Computed values

formula & space group & system & functional & remark & result \\
\hline
ZrN & Fm-3m & Ge on N's site & r2SCAN & not checked against measurements & Ge impurity formation energy, referenced to bulk Ge and N$_{2}$ 6.03 eV \\
HNMe2 adsorbed on AlN(10-10), with one NH2 on each top Al and one H on each top N & - & coverage 1.08 per nm², intact & r2SCAN+rVV10 & - & E$_{def}$(surface) 0.06 eV; energy cost of distorting the adsorbate from its free geometry to its adsorbed geometry 0.01 eV; adsorbate-slab interaction energy, excluding deformation energies -0.58 eV; change in nonlocal dispersion energy on adsorption -0.22 eV \\
TiAl & #123 & chlorine diffusing interstitially, fastest diffusion direction [001], 1 bar Cl$_{2}$, dilute limit assumed, compound formation neglected & r2SCAN+rVV10 + harmonic transition-state theory on rescaled r2SCAN geometries and vibrations & not checked against measurements; run without spin, though r2SCAN would give the crystal moments & common logarithm of the permeability coefficient in atoms per metre per second at 100 °C -31.3; common logarithm of the permeability coefficient in atoms per metre per second at 400 °C -9.2; common logarithm of the permeability coefficient in atoms per metre per second at 800 °C 1.1 \\
HCOOH* → HCOO* + H* on Mo(110) already carrying 5.3 × 10¹⁴ I adatoms/cm² & - & in-plane cell area 1.12 nm² & rev-vdW-DF2 & not checked against measurements & reaction energy with each species adsorbed separately -1.13 eV \\
W & #229 & randomly distributed substitutional Ga on W sites, N$_{defects}$/N$_{sites}$ = 3.0/100 & LDA on PBEsol geometries & - & g(E$_{F}$), electronic density of states per atom at the Fermi level 0.44 states/(eV atom) \\
gaseous Ni(OH)(iPr-amd) & - & name: (N,N'-diisopropylacetamidinato)(hydroxo)nickel & ωB97M-V//ωB97X-D3(BJ) & - & Ni(3d) character of the attached electron's orbital at the anion's equilibrium geometry 83 %; Ni(4s) character of the attached electron's orbital at the anion's equilibrium geometry 12 %; excess-electron orbital RMS radius (optimised anion) 1.1 Å \\
atomic H adsorbed on Al-terminated D023-ZrAl3(110) & - & - & rev-vdW-DF2 & this method missed its lab check & formation energy with H$_{2}$(g) as the reference state -0.28 eV \\
clean Si(111)-(2×2) adatom–rest-atom surface & - & etch step PF3(g) → F (on 1 Si) + PF2 (on 1 Si), with the surface's Si-Si and Si-Si parted, and Si-Si formed (PF3 breaking its P-F bond), surface area of 1.54 nm² per cell & rev-vdW-DF2//r2SCAN+rVV10 & not checked against measurements; a lower path may exist & activation energy from the adsorbed state 0.85 eV; transition-state energy relative to the separated reactants 0.53 eV; backward reaction barrier 2.22 eV; highest overall barrier between any state and a later state on the energy profile 0.85 eV \\
cyclo[CH$_{2}$CH$_{2}$CH$_{2}$CH$_{2}$CH$_{2}$CH$_{2}$CH$_{2}$CH]* → cyclo[CH$_{2}$CH$_{2}$CH$_{2}$CH$_{2}$CH$_{2}$CH$_{2}$CHCH]* + H* on Rh(100) & - & - & harmonic transition-state theory on rev-vdW-DF2 & this method missed its lab check on barriers & log10 of the forward rate coefficient in s⁻¹ at 200 °C 11.2; log10 of the forward rate coefficient in s⁻¹ at 300 °C 11.5; log10 of the forward rate coefficient in s⁻¹ at 400 °C 11.7; log10 of the reverse rate constant in s⁻¹ at 300 °C, per site at unit coverages 5.2 \\
gas-phase metathesis RhCl₃ + Al(N(CH₃)₂)3 → Rh(N(CH₃)₂)Cl₂ + Al(N(CH₃)₂)2Cl & - & - & ωB97X-D3(BJ) & - & length of the newly formed Al–Cl bond in the second product 2.10 Å; BO_Mayer(Al–Cl) of the new bond in product 2 1.13; Hirshfeld charge at the Al center of the second product 0.57 e \\
TiC & #225 & tin diffusion by exchange with a vacancy, at a C lattice site with a paired C vacancy, rich limits bounded by the pure elements or by spontaneously forming vacancies, no competing compounds included & PBEsol on r2SCAN geometries & the same calculation in r2SCAN missed its lab check; diffusion in real samples may be far faster & E$_{a}$ for diffusion, equilibrium c$_{v}$, Ti-rich 2.74 eV; E$_{a}$ for diffusion, equilibrium c$_{v}$, C-rich 3.41 eV \\
zincblende ZnS & #216 & titanium dopant on a zinc site (Ti$_{\mathrm{Zn}}$), total magnetization (μB): 0 for q = +2, 1 for q = +1 & r2SCAN & from an extrapolated curve; such barriers missed their lab check, and real ones can be far lower & classical electron capture barrier at charge +2 from the configuration coordinate diagram 1.96 eV \\
alpha-quartz SiO$_{2}$ & - & complex formed by interstitial copper and a carbon dopant on an oxygen site (Cu$_{\mathrm{i}}$–C$_{\mathrm{O}}$), charge +2, spin 1/2, about C1 symmetry, nucleus: Cu with 2 O at 1.86 to 1.89 Å and 1 C at 2.11 Å, part of the defect, 2.11 Å from the atom with the most spin & HSE06 & transition-metal guests' couplings missed their lab check; may be spin-contaminated; the orbital term is left out, and may be large & ⁶³Cu anisotropic hyperfine constant b (A∥ = a + 2b) -187 MHz \\
cassiterite (SnO$_{2}$) & - & scandium dopant on a tin site (Sc$_{\mathrm{Sn}}$), charge 0, spin 1/2, about Cs symmetry, nucleus: Sc with 6 O at 2.02 to 2.26 Å, part of the defect, 2.26 Å from the atom with the most spin & DD-PBE0 on HSE06 geometries & transition-metal guests' couplings missed their lab check & isotropic ⁴⁵Sc hyperfine coupling constant A$_{iso}$ -10.6 MHz; anisotropic hyperfine constant b of ⁴⁵Sc (A∥ = a + 2b) 0.29 MHz \\
an adatom of Ta on free-standing monolayer 2H-WS2 & - & - & HSE06 & - & highest thermodynamically stable charge state 1 e; minimum stable defect charge q$_{min}$ -1 e \\
β-Si3N4(0001) with 6.0 NH2 and 6.0 NH per nm² & - & band of the antisymmetric Si-N stretch of NH bonded to two Si (the lower in wavenumber of 2 such; one mode per cell) at the reacting site after the step N-H* + Si(nPr)Cl3 → N-Si(nPr)Cl2* + HCl, 1.5 nm² cell & rev-vdW-DF2 & such values missed their lab check in r2SCAN+rVV10; the product may have lower forms; less sure, as it couples to atoms that were held & wave number (harmonic) 913 cm-1 \\
gaseous MoF2Cl4 & - & name: tetrachlorodifluoromolybdenum & binary-encounter-Bethe (BEB) theory on G0W0 levels//ωB97X-D3(BJ) & not checked against measurements & maximum total ionisation cross section by electron impact 20.0 Å²; electron energy at the ionization cross section maximum 78 eV \\
Ta(CH$_{3}$)$_{3}$(NH$_{2}$)Cl$_{2}$(a) + H(a) → Ta(CH$_{3}$)$_{2}$(NH$_{2}$)Cl$_{2}$(a) + CH$_{4}$(a) on an ε-TaN(10$\bar{1}$1) slab terminated by N atoms & - & - & RPBE//rev-vdW-DF2 & a bond is so stretched that an adsorbate may be little more than its pieces; a pose with a barely broken bond is lower; the barrier may be far too high, as the path may not begin at the reactant's lowest pose; the path may not begin at the reactant's pose; no saddle, as the path falls straight to the products & maximum energy along the proposed reaction path, relative to the separately adsorbed reactants 1.32 eV \\
bare α-Al2O3(1-102) & - & etch step *AlCl2 + HCl(g) → *AlCl2-Cl + H (on 1 Cl) (HCl splitting its H-Cl bond; once the site has reacted with 2 HCl), 1.22 nm² cell & HSE06-D3(BJ)//r2SCAN+rVV10 & not checked against measurements; a lower path may exist; other bonds change too; the product isn't quite the equation's & ΔE‡_rev 0.43 eV \\
amorphous InGaZnO_x (In/Ga/Zn molar ratio 3/2/1) & - & O atom (bonded to 1 Ga and 2 Zn; 3.10 Å from the defect) at an O vacancy holding one H (charge -1; as H on metal; the missing O was bonded to 1 In, 1 Ga and 1 Zn; nearest metals In at 1.9 Å, Ga at 2.0 Å, Zn at 2.4 Å, In at 2.5 Å and Ga at 3.0 Å) & r2SCAN & not checked against measurements; a learned potential made the glass; it may ionize in a larger cell; metals trap two of the electrons, and in HSE06 such forms are almost never as stable as charge +1; includes a lasting rearrangement of the glass; without the cell's charged background, about 0.2 eV higher per unit of positive charge; with the core hole its sign may differ & O 1s BE shift (initial state only) vs. mean O BE of the defect-free film -0.22 eV; O 1s binding energy shift in the initial-state approximation, relative to the same atom without the defect 0.06 eV \\
an N vacancy with added H near the interface of h-BN on monolayer MoS2 & - & 1.8 Å into the h-BN from interface 1 & HSE06+D3(BJ) & one site in one model & net spin polarization N↑ − N↓ in charge state +2 0.00 μ_B; shortest bond distance from the H atom, to a neighbouring B, charge state +2 1.419 Å; atomic charge of H in the intrinsic atomic orbital basis, charge state +2 0.00 e \\
surface reaction MoI$_{4}$_ad → MoI$_{3}$_ad + I_ad on Si-terminated MoSi$_{2}$(112) (tetragonal phase) in the presence of 19.4 coadsorbed Mo per nm² & - & in-plane cell area 1.24 nm² & harmonic transition-state theory on r2SCAN+rVV10//rev-vdW-DF2 & the same calculation in rev-vdW-DF2 missed its lab check on clean surfaces' barriers; the barrier may be too high, as the path starts above the reactants' lowest state; the surface itself rearranges; the layer rearranges into a lower form than its reference; only an estimate, as no saddle converged; may be too fast, as any rise to the separated fragments isn't counted; further bonds break past the saddle & log10 of the reaction probability per incident gas molecule at 300 °C 0.0 \\
bare GaN(10$\bar{1}$0) facet & - & reaction NH3 → NH2* + H* (dissociative adsorption), A = 0.99 nm² per surface cell & ωB97M-V//r2SCAN+rVV10 & not checked against measurements & binding energy before reaction (negative if bound) -1.60 eV; E$_{rxn}$ (product vs. separated reactants) -1.69 eV; best-site reaction energy, separated reactants to product (best of the sites found) -2.15 eV \\
4H-SiC & P63mc & Sc on Si's site next to Ti on Si's site, 4H polytype, charge 0, spin 1/2, on the quasi-cubic site of Si and the quasi-cubic site of Si, about C1 symmetry, nucleus: Ti with 4 C at 1.93 to 2.02 Å, part of the defect, 5.13 Å from the atom with the most spin & r2SCAN on HSE06 geometries & not checked against measurements & nuclear quadrupole coupling constant C$_{Q}$ of ⁴⁷Ti -17.1 MHz \\